{"formula": "V_As near the Al₂O₃/GaAs(001) interface (Ga-terminated GaAs)", "case": "4.7 Å into the GaAs from interface 1, the upper cation-terminated (001) face of GaAs against Al2O3, at a site bonded to 4 Ga", "xc": "HSE06", "remark": "one site in one model; a metastable level; this method missed its lab check; includes rebonding", "vertical charge transition level above the GaAs VBM (charge 0 → -1) [eV]": 1.18, "lattice relaxation energy following the vertical 0 → -1 transition [eV]": 0.52, "vertical charge transition level above the GaAs VBM (charge -1 → 0) [eV]": 0.29, "lattice relaxation energy following the vertical -1 → 0 transition [eV]": 0.38, "mass-weighted displacement ΔQ between charge states 0 and -1 [amu^½ Å]": 15.3}
{"formula": "a Ga vacancy near the interface of HfO2 on GaAs(110)", "case": "3.3 Å into the GaAs from interface 2, the lower (110) face of GaAs against HfO2, at a site bonded to 4 As", "xc": "HSE06", "remark": "one site in one model; a metastable level; the defect moves or rebonds away from this site; includes a wider rearrangement of the stack; not converged with the cell's size; this method missed its lab check; includes rebonding", "vertical charge transition level above the GaAs VBM (charge +3 → +2) [eV]": 1.01, "lattice relaxation energy following the vertical +3 → +2 transition [eV]": 0.58, "vertical charge transition level above the GaAs VBM (charge +2 → +3) [eV]": -0.37, "lattice relaxation energy following the vertical +2 → +3 transition [eV]": 0.80, "mass-weighted displacement ΔQ between charge states +3 and +2 [amu^½ Å]": 9.3}